{"formula": "ZrSiC2", "sg": "R3m, no. 160", "case": "under uniaxial strain of +2.25% in the [0001] direction, other dimensions fixed", "xc": "GGA-PBEsol", "remark": "without LO-TO splitting", "highest zone-center phonon frequency [cm-1]": 726}
{"formula": "SnGeO2", "sg": "P4/nmm, no. 129", "case": "under biaxial strain of -3% in the (001) plane", "xc": "rev-vdW-DF2", "remark": "without LO-TO splitting", "highest zone-center phonon frequency [cm-1]": 552}